Task: estimate the BEEF-vdW result for Ga$_{3}$Ca$_{2}$ in Fdd2.
Answer: formation energy from the elements -0.5 eV/atom